LaHfSbO6 in P312
functional: r²SCAN
calculated min. direct gap: 4.123 eV

SrAg4 in I4/mmm, +0.8% biaxial strain in the (100) plane
functional: GGA-PBEsol
average DOS within approximately ±0.2 eV of the Fermi level: 0.378 states/eV per atom
strain energy per atom: 0.338 meV atom⁻¹
average of the two in-plane principal stresses (tension taken as positive): 0.188 GPa